| Formula | Method | Remark | Result |
|---|---|---|---|
| I41/amd BaCu2O2(100) on P-3m1 MgBe2N2(0001) | r2SCAN+rVV10 with HSE06 band edges | - | valence offset (film less substrate) -0.05 eV; conduction offset (film less substrate) -2.89 eV |
| Cmc21 Ge2ON2(010) on R3m InSe(0001) | r2SCAN+rVV10 with HSE06 band edges | - | valence offset (film less substrate) -1.60 eV; conduction offset (film less substrate) 1.73 eV |
| Co₃O₄(100)/K₂PtS₂(011) interface | r2SCAN+rVV10 with HSE06 band edges | - | valence offset (film less substrate) -1.23 eV; conduction offset (film less substrate) -0.43 eV |
| GaAs(110)/CuInSe₂(110) interface | r2SCAN+rVV10 with HSE06 band edges | - | valence offset (film less substrate) 0.24 eV |
| MgS(100)/InSiTe₃(0001) interface | r2SCAN+rVV10 with HSE06 band edges | - | valence offset (film less substrate) -0.34 eV; conduction offset (film less substrate) 2.62 eV |
| F-43m CdS(100) on P-4m2 AlGaAs2(001) [zincblende (100)], fit 4 | r2SCAN+rVV10 with dielectric-dependent hybrid r2SCAN band edges | not checked against measurements | valence offset (film less substrate) -1.32 eV; conduction offset (film less substrate) -0.57 eV |
| AgGaTe₂(101)/CdSnAs₂(101) interface, lattice match 2 | hybrid DFT (HSE06) | this method missed its lab check | valence offset (film less substrate) -0.34 eV; conduction offset (film less substrate) 0.54 eV |
| CuAlTe₂(110)/CdSnP₂(110) interface, lattice match 3 | r2SCAN+rVV10 | this method missed its lab check | valence offset (film less substrate) 0.48 eV; conduction offset (film less substrate) 1.21 eV |
| tetragonal ZrO₂(001)/RbI(100) interface | r2SCAN+rVV10 with HSE06 band edges | - | valence offset (film less substrate) -1.60 eV; conduction offset (film less substrate) -0.51 eV |
| InAs(110)/SrNb₂O₆(010) interface | r2SCAN+rVV10 with HSE06 band edges | - | valence offset (film less substrate) 3.18 eV; conduction offset (film less substrate) -1.04 eV |
| perovskite CaSnO₃(001)/HgCdTe₂(100) [zincblende (110)] interface | r2SCAN+rVV10 with HSE06 band edges | - | valence offset (film less substrate) -2.60 eV; conduction offset (film less substrate) 1.17 eV |
| MgGeP₂(110)/AgAlS₂(110) interface | r2SCAN+rVV10 with HSE06 band edges | not checked against measurements | valence offset (film less substrate) 0.90 eV; conduction offset (film less substrate) -0.20 eV |
| La₂O₂Te(101)/MgTe₂(110) interface | r2SCAN+rVV10 with HSE06 band edges | - | valence offset (film less substrate) 0.39 eV; conduction offset (film less substrate) 1.27 eV |
| P21/c SrNb2O6(101) on P42/mnm MgF2(101) | r2SCAN+rVV10 with HSE06 band edges | - | valence offset (film less substrate) 1.93 eV; conduction offset (film less substrate) -3.19 eV |
| Fd-3m C(100) on P42/nmc ZrO2(001) | r2SCAN+rVV10 with HSE06 band edges | - | valence offset (film less substrate) 3.77 eV; conduction offset (film less substrate) 3.38 eV |
| F-43m InSb(110) on P-4m2 InGaSb2(100) [zincblende (110)], fit 3 | r2SCAN+rVV10 | this method missed its lab check | valence offset (film less substrate) -0.07 eV; conduction offset (film less substrate) -0.04 eV |